Calculated properties

Q: What does r2SCAN+rVV10 give for tetragonal potassium hexachlorostannate (space group P4/mnc)?
A: The electron effective mass in the ab plane is 0.65 m_0 and the electron effective mass along c is 0.58 m_0.

Q: What does DFT (r2SCAN) give for Ta3Ni5Sb5 (space group C2)?
A: The closest Ta–Ni contact distance is 2.43 Å and the closest Ni–Sb contact distance is 2.50 Å.

Q: What does DFT (r2SCAN) give for NiTi6N4 (space group Cmcm)?
A: The volume is 10.9 Å³ per atom.

Q: What does r2SCAN+rVV10 give for Cs2CuBrCl6 (space group I4/mmm)?
A: The electron effective mass m* is 0.41 m_0.

Task: estimate the DFT (r2SCAN) result for Sr2Cu3O4I2 (space group I4/mmm).
Answer: Curie-Weiss temperature θCW -147 K

Q: What does DFT (r2SCAN) give for Ni6Pd2Pt (space group P42/mnm)?
A: The Ni 3d partial density of states at the Fermi level per eV per Ni atom is 0.94, the Pd 4d partial density of states at the Fermi level per eV per Pd atom is 0.40 and the Pt 5d partial density of states at the Fermi level per eV per Pt atom is 0.49.

Task: estimate the r2SCAN+rVV10 result for PdSiTe3 (space group C2/m).
Answer: elastic stiffness C46 3.5 GPa

Q: What does DFT (r2SCAN) give for ErPd2Ge (space group Pnma)?
A: The reflectivity (450 nm) is 48 %, the reflectivity (550 nm) is 53 %, the reflectivity (633 nm) is 54 % and the reflectivity (650 nm) is 53 %.